Simulation summary

amorphous multicomponent oxide with In, Ga and Zn cations in a mole ratio of 3:1:1, O atom (bonded to 2 In and 1 Ga; 3.12 Å from the defect) at an O vacancy (charge +2; the missing O was bonded to 2 In and 1 Ga; nearest metals Ga at 1.8 Å, In at 2.0 Å, In at 2.5 Å, In at 3.4 Å and Zn at 3.5 Å) by LAK on r2SCAN geometries (remark: such values missed their lab check; a learned potential made the glass; includes a lasting rearrangement of the glass) → C_Q (e²qQ/h) of ¹⁷O 5.80 MHz
bare Ir(111), O atom (in C2CoNO3; bonded to C; O-C 1.17 Å) of reacted Co(CO)3(NO) (split into C2CoNO3 (on Ir) and CO (on Ir)), coverage 0.98 per nm² by r2SCAN+rVV10 (remark: other products may be lower) → vertical offset Δz from the highest non-H atom of the pre-adsorption surface 3.0 Å
2H-molybdenum ditelluride, Ru interstitial (Ru_i), in the growth that favours it most, with chemical potentials relative to the elements of -0.67 eV for Ru by r2SCAN+rVV10 with HSE06 band edges (remark: a lower state may be missing; not checked against measurements) → defect formation energy at the valence band maximum (q = +2) 2.40 eV, defect formation energy at the valence band maximum (q = +1) 2.40 eV, defect formation energy at the valence band maximum (q = 0) 2.95 eV, defect formation energy at the valence band maximum (q = -1) 3.71 eV, defect formation energy at the valence band maximum (q = -2) 4.87 eV, formation energy ΔEf with the Fermi level at the center of the bandgap 2.95 eV
OsAl [Pm-3m], substrate-free layer, 0.64 nm thick, parallel to the (110) plane, 3 atomic layers by RPBE on rescaled r2SCAN geometries (remark: not checked against measurements) → energy per atom relative to the bulk crystal at 0 K 0.603 eV/atom, surface excess energy based on nominal area at 0 K 2.23 J/m^2
4H-SiC [P63mc], B on Si's site next to vanadium (V, which isn't a vacancy) on Si's site, in its lowest form at each charge by DD-r2SCAN (remark: not checked against measurements) → defect relaxation volume in charge state -1 at EF = E_VBM -2.4 Å³, relaxation volume for q = -1, EF at the CBM -2.9 Å³, strain derivative of the defect formation energy, dE_f/dε, for biaxial tension in the (001) plane, q = -1, EF at the VBM 70 meV/%, strain derivative of the defect formation energy for uniaxial stress along [100] (tensile strain positive), charge state -1, EF at the VBM, minimum over defect orientations 19 meV/%, maximum strain derivative of the defect formation energy over orientations, uniaxial tension along [100], charge state -1, Fermi level at the VBM 41 meV/%
TiF3 adsorbed on Si/Ti-terminated Ti5Si3(0001) by RPBE//rev-vdW-DF2 (remark: the same calculation in rev-vdW-DF2 missed its lab check; the program warned about an electronic state) → adsorption energy E_ads (negative = bound) -2.45 eV, formation energy E_f with respect to solid titanium and gaseous HF and H2 -5.81 eV
beta-Si3N4 [P63/m], Rh on Si's site, charge -2, spin 3/2, about Cs symmetry, nucleus: N with 2 Si at 1.64 to 1.65 Å and 1 Rh at 2.00 Å, 2.0 Å from the atom with the most spin by DFT-HSE06 → integrated p spin density inside the atomic PAW sphere 0.093 electrons
amorphous Ga-Zn-O with Ga:Zn = 5:1, Ga atom (with a share of the trapped electrons; neighbours O at 1.86, 1.93 and 1.94 Å; nearest metal Ga at 2.51 Å; 2.6 Å from the defect) at interstitial H (charge -1; as a hydroxyl; nearest metals Zn at 2.5 Å, Ga at 2.5 Å, Ga at 2.5 Å, Ga at 2.6 Å and Ga at 2.8 Å) by DFT-r2SCAN (remark: a learned potential made the glass; metals trap two of the electrons; includes a lasting rearrangement of the glass) → change in s-orbital occupation in the atomic sphere relative to the same atom in the defect-free structure 0.09
rearranged form of bare monoclinic HfO2(001), then modified (O replaced by 2 Br: 2.8 per nm²), recoil ejection of Br from the surface, kick along the outward normal to the Br atom, which has 1 Br-Hf bond to the surface and is outermost, 1.06 nm² cell at 0 K, one trajectory after a recoil of 5.589 eV by r2SCAN molecular dynamics (remark: the fragment may still share charge with the slab where its flight was stopped) → magnetic moment from the spin density inside the Br's atomic spheres at a simulation time of 15.37 fs 0.00 μB, magnetic moment from the spin density inside the Br's atomic spheres at a simulation time of 32.37 fs 0.00 μB, magnetic moment from the spin density inside the Br's atomic spheres at a simulation time of 50.37 fs 0.00 μB, magnetic moment from the spin density inside the Br's atomic spheres at a simulation time of 71.37 fs 0.00 μB, magnetic moment from the spin density inside the Br's atomic spheres at a simulation time of 95.37 fs 0.00 μB, magnetic moment from the spin density inside the Br's atomic spheres at a simulation time of 122.37 fs 0.30 μB
amorphous multicomponent oxide with In, Ga and Zn cations in a mole ratio of 1:2:1, Zn atom (neighbours O at 1.85, 1.86 and 1.92 Å; nearest metal Ga at 3.00 Å; 3.15 Å from the defect) at interstitial H (charge +1; as a hydroxyl; nearest metals Ga at 2.5 Å, In at 2.7 Å, In at 3.0 Å, Zn at 3.0 Å and Ga at 3.1 Å) by LAK ΔSCF on r2SCAN geometries (remark: not checked against measurements; a learned potential made the glass; without the cell's charged background, about 0.2 eV higher per unit of positive charge) → core-electron binding energy shift ΔCEBE of Zn 2p from the Zn mean in the defect-free film 0.44 eV
reaction RhCp(CO)2* → Rh(CO)2* + (Cp)* on Rh(211) precovered with 1.7 (Cp) per nm², 1.78 nm² cell by harmonic transition-state theory on rev-vdW-DF2 (remark: this method missed its lab check on clean surfaces' barriers; the layer rearranges into a higher form than its reference, and a lower one may exist; an adsorbate's ring lies on the surface, and has nearly left its metal; the search may have missed a lower arrangement of the layer; may be too fast, as any rise to the separated fragments isn't counted) → log10(k1/s⁻¹), forward step, T = 200 °C 8.4, log10(k1/s⁻¹), forward step, T = 300 °C 9.4, log10(k1/s⁻¹), forward step, T = 400 °C 10.0
oxidative attack of aqueous H2O2, together with HCl, on the Ge–Si bond of the SiGe model cluster GeH(SiH3)(OH)-SiH3, 3 further explicit waters, etchant at 1 mol/L, its parts already together, an alternative to the lowest path found, multistep oxidation by PBE0-D3(BJ)/SMD//B3LYP-D4 (remark: this method missed its lab check; ωB97M-V's barriers for Ge and SiGe are far above those from measured etch rates) → ΔG‡ at 25 °C (maximum rise in G from the reactants or any prior minimum) 84.6 kJ mol⁻¹
hydrogen loss from adsorbed CHC (CHC* → C2* + H*) on the Si/Ti-terminated C54-TiSi2(131) slab with bulk axes a < b < c by optB88-vdW//rev-vdW-DF2 (remark: not checked against measurements) → energy change of the surface reaction, each species adsorbed on its own 0.17 eV
interphase-boundary diffusion of In along coincidence-matched Rh(111)/O-terminated α-quartz SiO2(0001), matched at 13:4 surface cells, rotated by 13.9°, SiO2 strained by -1.5% and -1.5% by RPBE (remark: the same calculation in r2SCAN missed its lab check; an idealized interface; metastable, as the host can rebuild around the defect) → segregation energy referenced to the solute's lowest-energy site in bulk Rh (negative values favor segregation) -1.45 eV
monolayer of MoS2, then modified (S replaced by 2 O: 11.5 per nm²), recoil ejection of MoO4 from the surface, kick along the outward normal to the group MoO4 as a whole with ligands that it shared with its neighbours, which has 2 Mo-O and 3 O-Mo bonds to the surface and whose Mo lies 1.85 Å below the highest atom, 1.40 nm² cell at 0 K, one trajectory after a recoil of 24.06 eV, the departing fragment being the kicked atoms with any ligands that hung on them, less any that have broken away by r2SCAN molecular dynamics → E⊥ of the departing fragment at 85.38 fs 8.26 eV, E⊥ of the departing fragment at 101.88 fs 7.49 eV, E⊥ of the departing fragment at 118.45 fs 5.53 eV, E⊥ of the departing fragment at 141.22 fs 4.04 eV, E⊥ of the departing fragment at 164.05 fs 3.23 eV, E⊥ of the departing fragment at 173.51 fs 3.64 eV
chlorine-modified germanium (100) (starting surface: clean, p(2×2) asymmetric dimers, amount added: 3.1 atoms/nm²), recoil ejection of Cl from the surface, kick along the outward normal to the Cl atom, which has 1 Cl-Ge bond to the surface and is outermost, 1.28 nm² cell at 0 K by PBEsol on r2SCAN geometries (remark: the same calculation in r2SCAN missed its lab check on differences between elements' cohesive energies) → rigid dissociation energy for loss of neutral Cl (no atoms relaxed) 3.82 eV